[GGA-PBEsol] TiNbN [No. 129], cell parameters taken from ZrNbN: bulk modulus B0 = 124 GPa
[SevenNet-0 (machine-learned potential)] Y₃Zn₂Ga [No. 164]: isotropic shear modulus μ (Hill approximation) = 19.75 GPa, isotropic Young's modulus in the Voigt–Reuss–Hill (VRH) scheme = 53.61 GPa, elastic stiffness constant C11 = 89.45 GPa, elastic stiffness constant C12 = 49.86 GPa, elastic stiffness constant C13 = 48.64 GPa, elastic stiffness constant C33 = 90.92 GPa
[BEEF-vdW] TaTi [No. 129], biaxially strained by +1.5% in the (100) plane: atomic volume = 18.0 Å^3/atom
[DFT-LDA] sodium tetraselenophosphate [No. 31]: calculated smallest direct gap = 1.715 eV
[GGA-PBEsol] U₂Hf [No. 191]: formation energy from the elements = 0.09 eV/atom
[GGA-PBEsol] Ru₃CuZn₄ [No. 63]: atomic volume = 13.0 Å^3/atom
[GGA-PBEsol] Ba2BiPO6 [Fm-3m]: CBM effective mass = 0.41 mₑ
[vdW-DF3-opt2] C₆H₈As₂O₄ [No. 14]: atomic volume = 10.8 Å^3/atom
[r²SCAN] Mn₂FeCo [No. 44]: electronic density of states near the Fermi level (within about 0.2 eV) = 0.434 states/eV per atom, mean magnitude of the group velocity on the Fermi surface = 4.375 10⁵ m/s, spin polarisation in the vicinity of the Fermi level = -32.00 %, max. atomic spin moment ms = 3.681 μ_B
[GGA-PBEsol] Ti₆CSb [No. 148]: formation energy from the elements = -0.45 eV/atom
[DFT-LDA] NbPt₂S₄Se₂ [No. 12]: electronic density of states near the Fermi level (within about 0.2 eV) = 0.507 states/eV per atom
[r²SCAN] AgAuGa₂Se₈ [No. 2]: atomic volume = 22.5 Å^3/atom
[r²SCAN] ScSe₂ [No. 59]: ρ_calc = 5.496 g/cc, lattice parameter c = 7.904 Å, ⟨d⟩ from the Sc site to its 9 NNs = 2.896 Å
[r2SCAN+rVV10] MnPt2Se6 [C2/m], spins alternating (001) planes: max. atomic spin moment ms = 3.376 μ_B, energy referenced to the solution from a ferromagnetic initial guess = 2.18 meV per Mn atom
[HISS+SOC] PbTaNO₂ [No. 99]: calculated smallest direct gap = 2.624 eV, harmonic mean of the directional hole effective masses = 0.324 mₑ
[MACE-MPA-0+D3(BJ) (machine-learned potential)] AgReO4 [I41cd]: isotropic shear modulus μ (Hill approximation) = 8.39 GPa, isotropic Young's modulus in the Voigt–Reuss–Hill (VRH) scheme = 23.15 GPa, elastic stiffness constant C11 = 46.44 GPa, elastic stiffness constant C12 = 16.58 GPa, elastic stiffness constant C13 = 29.99 GPa, elastic stiffness constant C33 = 49.92 GPa
[DD-PBE0+SOC] C₅F₂BrI₂N [No. 14], cell parameters taken from C₅H₂BrI₂N: calculated smallest direct gap = 4.358 eV
[BLYP+D3] C₃H₉ClSi [No. 11], at p = 0.5 GPa: CBM effective mass = 0.56 mₑ
[GGA-PBEsol] Rb₂MgH₄ [No. 139], cell parameters taken from Cs₂MgH₄: avg. NN distance rNN = 2.297 Å, ⟨d⟩ from the Rb site to its 9 NNs = 2.997 Å
[HSE] MnPt6Ni [P4/mmm] (remark: doubtful: it includes the strain energy of another functional's geometry): formation energy from the elements = -0.39 eV/atom
[PBEsol+SOC] MnPd₂Ag [No. 123], at p = 16 GPa: magnetic moment = 1.07 μB per atom
[r²SCAN] Au2CuSn [R3m]: atomic volume = 18.9 Å^3/atom
[TASK] YO2 [P42/mnm]: electronic density of states near the Fermi level (within about 0.2 eV) = 1.779 states/eV per atom
[r2SCAN+D3(BJ)] Sb2Ga2Se3Te3 [P2/m]: ρ_calc = 6.111 g/cc, avg. NN distance rNN = 2.696 Å, lattice constant a = 6.914 Å, lattice parameter b = 4.043 Å, lattice parameter c = 9.753 Å, conventional unit cell angle β = 91.68 degrees
[r²SCAN] Mg₃Zn₅S₆Se₂ [No. 156], cell parameters taken from Cd₃Zn₅S₆Se₂: avg. NN distance rNN = 2.415 Å, ⟨d⟩ from the Mg site to its 4 NNs = 2.493 Å
[HSE] Cu₂HgAl₂S₅ [No. 8], 53% unlike-species pairs, Cm ordering (remark: doubtful: it includes the strain energy of another functional's geometry): E − E(Cm order, 68% unlike pairs) = 65.26 meV per atom
[HSE] lead manganese tungstate [No. 14] (remark: not the ground state): max. atomic spin moment ms = 4.438 μ_B
[vdW-DF3-opt2] Hf₄O₄TeS₃ [No. 107], 57% unlike-species pairs, I4mm ordering: calculated E_gap = 1.31 eV
[vdW-DF2] HfZr₂S₂Se₄ [No. 156]: elastic stiffness constant C13 = 8.43 GPa, elastic stiffness constant C33 = 30.10 GPa, elastic stiffness constant C44 = 6.42 GPa, Poisson's ratio (Voigt–Reuss–Hill average) = 0.247
[N12] Fe₂Pt₂PdMn₂Ni [No. 12]: magnetic moment = 1.83 μB per atom
[r²SCAN] Cs₃MoO₃H₃ [No. 146], +2% uniaxial deformation along [11̄00] (remark: doubtful: the cell's symmetry or starting geometry may have kept it from a lower structure): CBM effective mass = 1.14 mₑ
[HSE] Cs2RhBr5 [P4/mmm] (remark: doubtful: it includes the strain energy of another functional's geometry): formation energy from the elements = -1.31 eV/atom